First-principles data

crystal, space group, method, calculated band-gap energy [eV]
CaIn₂Se₄, R3̄m, evGW0, 1.47